triclinic ordered TiGe0.25Si1.75 [P-1]; DFT-r2SCAN; G-modulus 111 GPa; Young modulus 259 GPa
Ca2YS3 [P-3m1]; DFT-r2SCAN; incompressibility 73 GPa